First-principles data

| Formula | System | Theory | Remark | NQCC C_Q for Ga-71 [MHz] |
|---|---|---|---|---|
| melt-quenched amorphous InGaZnO$_{4}$ (quench rate 3 K/ps) | Ga atom (bonded to 4 O; 3.46 Å from the defect) at interstitial H (charge +1; as a hydroxyl; nearest metals In at 2.5 Å, In at 2.7 Å, In at 2.7 Å, Zn at 2.7 Å and Ga at 2.7 Å) | HSE06 on r²SCAN geometries | such values missed their lab check; a learned potential made the glass | 9.7 |